At the r²SCAN+rVV10 level, a top Al atom (originally bonded to 3 O) carrying 2 OCH3 (the surface has 2 H on its O atoms) on clean (0001) facet of α-Al2O3 (periodic surface cell, 1.37 nm² in area) shows a Bader charge on Al of 2.58 e, a combined Bader charge of the ligands of -1.73 e, an outward relaxation of the Al atom of 0.95 Å, a shortest Al-surface bond distance, d_min of 1.77 Å and a residual coordination number of the Al atom to the surface of 3.